DFT results

crystal; space group; system; functional; remark; total-energy difference E − E(ordered P3m1) [meV/atom]
hafnium molybdenum nitride HfMoN2; P-3m1; P-3m1-type order, 8% pairs of dissimilar atoms; r2SCAN meta-GGA; doubtful; 9.827
ordered Cd0.5Zn0.5O; P1; -; PET-MAD-S 1.6+D3(BJ) (machine-learned potential); -; -25.19
In4Se3S; P-6m2; -; rev-vdW-DF2; -; 0.064
Sn3S2Se4; P-3m1; P-3m1-type order, 33% pairs of dissimilar atoms; SevenNet-0 (machine-learned potential); doubtful: it includes the strain energy of another functional's geometry; -0.781
ordered WS0.5Se1.5; P-6m2; P-6m2-type order, 20% pairs of dissimilar atoms; PET-OMAD-S+D3(BJ) (machine-learned potential); -; 0.312
Ge2InSbTe5; P-3m1; P-3m1-type order, 0% pairs of dissimilar atoms; DFT (PBEsol); doubtful: it includes the strain energy of another functional's geometry; -10.18
ordered Sc0.5In0.5N; R-3m; -; PET-OMat-S (machine-learned potential); -; 9.405
chromium titanium niobium nitride CrTiNbN3; P-3m1; P-3m1-type order, 33% pairs of dissimilar atoms; WC; doubtful: it includes the strain energy of another functional's geometry; -1.059
ordered WS1.5Se0.5; P-6m2; P-6m2-type order, 20% pairs of dissimilar atoms; SevenNet-0 (machine-learned potential); doubtful: it includes the strain energy of another functional's geometry; -0.174
ordered ZnSe0.5Te0.5; Pmc21; Pm-type order, 67% pairs of dissimilar atoms; Stillinger-Weber (force field); -; -13.38
ScAlN2; Pmn21; Pm order with 50% unlike pairs; HSE06 hybrid DFT; doubtful: it includes the strain energy of another functional's geometry; -57.23
Mo2S3Se; P-3m1; P-3m1 order with 20% unlike pairs; MACE-MPA-0+D3(BJ) (machine-learned potential); -; 0.307
WSSe; P-3m1; P-3m1-type order, 15% pairs of dissimilar atoms; r2SCAN+rVV10; doubtful: it includes the strain energy of another functional's geometry; 2.072
HfVTiN3; P-3m1; P-3m1 order with 33% unlike pairs; r2SCAN meta-GGA; doubtful: it includes the strain energy of another functional's geometry; 0.432
tantalum tungsten molybdenum phosphide TaWMoP3; P-6m2; P-6m2-type order, 14% pairs of dissimilar atoms; RPBE; doubtful: it includes the strain energy of another functional's geometry; -1.001
NbSSe; P-6m2; P-6m2-type order, 5% pairs of dissimilar atoms; PET-OMat-S (machine-learned potential); doubtful: it includes the strain energy of another functional's geometry; 0.744